- InGaZnO4 (P2/m), vacancy of Ga next to interstitial H, with its cations ordered, net spin 0 μB at charge 0 and 1 μB at charge -1, in a metastable form at charge 0: r2SCAN (remark: one charge is never the lowest (negative U); a lower electronic state was found; such values missed their lab check) relaxation energy (charge 0, from the geometry of charge -1) 0.30 eV, Huang Rhys factor (charge 0, from the geometry of charge -1) 5.5, effective phonon energy (charge 0, along the 0/-1 configuration coordinate) 23 meV, relaxation energy (charge -1, from the geometry of charge 0) 0.33 eV, Huang Rhys factor (charge -1, from the geometry of charge 0) 6.1, effective phonon energy (charge -1, along the 0/-1 configuration coordinate) 27 meV
- monoclinic HfO2 (P21/c), Tc on Hf's site, net spin 2 μB at charge -1 and 1 μB at charge -2: DD-r2SCAN (remark: such values missed their lab check) relaxation energy (charge -1, from the geometry of charge -2) 0.92 eV, Huang Rhys factor (charge -1, from the geometry of charge -2) 18, effective phonon energy (charge -1, along the -1/-2 configuration coordinate) 45 meV, relaxation energy (charge -2, from the geometry of charge -1) 0.85 eV, Huang Rhys factor (charge -2, from the geometry of charge -1) 17, effective phonon energy (charge -2, along the -1/-2 configuration coordinate) 42 meV
- beta-trisilicon tetranitride (P63/m), phosphorus dopant on a silicon site, net spin 0 μB at charge +1 and 1 μB at charge 0: HISS (remark: one charge is never the lowest (negative U); such values missed their lab check) relaxation energy (charge +1, from the geometry of charge 0) 2.11 eV, Huang Rhys factor (charge +1, from the geometry of charge 0) 31, effective phonon energy (charge +1, along the +1/0 configuration coordinate) 65 meV, effective phonon energy (charge 0, along the +1/0 configuration coordinate) 59 meV, emission width at 0 K (hole capture at charge 0) 0.92 eV
- α-quartz silicon(IV) oxide (P3221), silver interstitial, net spin 0 μB at charge +1 and 1 μB at charge 0: r2SCAN (remark: one charge is never the lowest (negative U); such values missed their lab check) relaxation energy (charge +1, from the geometry of charge 0) 2.27 eV
- 4H-carborundum (P63mc), boron interstitial, net spin 1 μB at charge +2 and 0 μB at charge +1: HSE06 (remark: such values missed their lab check) relaxation energy (charge +2, from the geometry of charge +1) 0.59 eV, Huang Rhys factor (charge +2, from the geometry of charge +1) 9.0, effective phonon energy (charge +2, along the +2/+1 configuration coordinate) 61 meV, relaxation energy (charge +1, from the geometry of charge +2) 0.47 eV, Huang Rhys factor (charge +1, from the geometry of charge +2) 6.5, effective phonon energy (charge +1, along the +2/+1 configuration coordinate) 65 meV
- gallium mononitride, tungsten interstitial, net spin 2 μB at charge +2 and 1 μB at charge +1, in a metastable form at charge +2: r2SCAN (remark: such values missed their lab check) relaxation energy (charge +2, from the geometry of charge +1) 1.12 eV, Huang Rhys factor (charge +2, from the geometry of charge +1) 48, effective phonon energy (charge +2, along the +2/+1 configuration coordinate) 21 meV, relaxation energy (charge +1, from the geometry of charge +2) 0.71 eV, Huang Rhys factor (charge +1, from the geometry of charge +2) 32, effective phonon energy (charge +1, along the +2/+1 configuration coordinate) 19 meV